DFT results

1. InCaCl6 (Fm-3m): DFT (LDA) density of states within about 0.2 eV of the Fermi energy 1.018 states/eV per atom, Hill shear modulus 8.27 GPa, Hill Young's modulus EH 22.90 GPa, C11 84.18 GPa, C12 7.71 GPa, C44 0.55 GPa
2. W2VSi6 (Immm), at 8 GPa: DFT-PBEsol V/N 13 Å³ per atom
3. Pb2Sn5Si3 (Imm2): DFT-HSE06 density of states within about 0.2 eV of the Fermi energy 0.099 states/eV per atom
4. Ag2Nb (Immm): revTPSS (remark: doubtful) average electron speed at the Fermi level 3.336 10⁵ m/s
5. Al4Ni2AgIr (I4mm): DFT-PBEsol lowest optical phonon frequency at Γ (imaginary shown as negative) 101.6 1/cm
6. W5Se8 (C2/m): PET-MAD-S 1.6 (machine-learned potential) (remark: without LO-TO splitting) top zone-centre optical mode 288 1/cm
7. ZnSe (I4/mmm): r2SCAN+rVV10 density ρ 5.345 g/cm3, mean nearest-neighbour (NN) spacing 2.514 angstrom, unit cell dimension a 3.635 angstrom, unit cell dimension c 13.58 angstrom, mean bond length between the Zn site and its 5 nearest neighbours 2.603 angstrom; vs measured: ZnSe (F-43m): density = 5.26 g/cm³ (300 K)
8. C2INO (P-1): G0W0+BSE binding energy of the first direct exciton 1.888 eV, energy of the lowest optically active exciton 3.618 eV, 589 nm refractive index with excitonic contributions included 1.801
9. Pd4TiMg (Cmmm): SevenNet-0 (machine-learned potential) (remark: doubtful: it relaxed to a cell whose proportions differ from the given one's by over 8%) V/N 16 Å³ per atom
10. B4Al3Sb4As3 (Imm2): DFT-r2SCAN density of states within about 0.4 eV of the Fermi energy 0.067 states/eV per atom
11. HgPb2S2Te (I-4m2): AK13 direction-averaged optical dielectric constant 6.912, polarization-averaged long-wavelength refractive index 2.629
12. SnVTa2Se8 (P3m1): BEEF-vdW density of states within about 0.4 eV of the Fermi energy 0.485 states/eV per atom, spin polarisation of the electronic states near the Fermi level 33.53 %, highest spin magnetic moment among all atomic sites 1.308 μB
13. Bi3Sr7O2 (I4/mmm): DFT-r2SCAN C33 32.01 GPa, C44 25.08 GPa, Poisson's ratio (Hill) 0.273, vL (polycrystal) 3.256 km/s, polycrystalline transverse sound velocity 1.821 km/s, Debye temperature from elastic constants 193.4 K
14. C16H8S3 (P212121): vdW-DF-cx (remark: doubtful: it includes the strain energy of another functional's geometry) heat of formation 0.1 eV per atom
15. Ga8P4As3Sb (P3m1): GFN1-xTB (tight binding) Hill shear modulus 26.63 GPa, Hill Young's modulus EH 69.99 GPa, C11 97.46 GPa, C12 56.36 GPa, C13 31.23 GPa, C33 132.7 GPa
16. bcc Mo: DFT (LDA) density of states within about 0.2 eV of the Fermi energy 0.643 states/eV per atom, average electron speed at the Fermi level 7.820 10⁵ m/s
17. MoAl2O6 (P-31m): DFT-PBEsol CBM effective mass 1.69 m_0
18. BaCaCo2Si2 (P4mm): MACE-MPA-0 (machine-learned potential) (remark: doubtful: it relaxed to a cell whose proportions differ from the given one's by over 8%) Hill shear modulus 23.65 GPa, Hill Young's modulus EH 58.48 GPa, C11 106.6 GPa, C12 16.56 GPa, C13 23.77 GPa, C33 34.47 GPa
19. CdMg4Se2Te3 (R3m): SG4 hole effective mass (harmonic mean over directions) 0.428 m_0
20. TiNb2Ba3O9 (P-3m1), at 10 GPa: PBEsol+DMFT maximum long-time d-shell magnetic moment in the paramagnetic phase 0.182 μB, largest instantaneous d-shell magnetic moment 1.457 μB, effective mass enhancement 1.220
21. WTi4N5 (I4/mmm): MACE-MPA-0 (machine-learned potential) bulk elastic modulus 270 GPa
22. Sc3PSe2 (C2/c): DFT-r2SCAN V/N 20 Å³ per atom
23. C12H6N2O2S (P21/c), at 6 GPa: r2SCAN+D4 hole effective mass (harmonic mean over directions) 1.862 m_0
24. CaAgBi (P63mc), at 6 GPa: DFT-PBEsol V/N 23 Å³ per atom
25. Cd3Sn3Se2Te4 (Cm): r2SCAN+rVV10 heat of formation -0.4 eV per atom
26. Ru5Pt4 (I4/mmm), +3% uniaxial strain along [110]: rev-vdW-DF2 density of states within about 0.2 eV of the Fermi energy 0.927 states/eV per atom, strain energy Es 14.03 meV per atom, uniaxial normal stress (compression negative) 10.34 GPa
27. H6VO3F3 (R3m), at 3 GPa: DFT-r2SCAN total magnetic moment per atom 0.2 μB/atom
28. Mo5AlTi (Fmm2): HSE12 V/N 15 Å³ per atom
29. NiCr4InSe8 (F-43m): PET-OMat-S (machine-learned potential) vL (polycrystal) 4.201 km/s, polycrystalline transverse sound velocity 2.087 km/s, Debye temperature from elastic constants 250.9 K
30. MnCo2Mg3 (P4/mmm): DFT-PBEsol lowest optical phonon frequency at Γ (imaginary shown as negative) 102.4 1/cm
31. AsTe (Cmcm): rev-vdW-DF2 (remark: doubtful) average electron speed at the Fermi level 11.12 10⁵ m/s
32. SnIr (Pm-3m): MS-B86bl (remark: doubtful: it includes the strain energy of another functional's geometry) heat of formation 0.1 eV per atom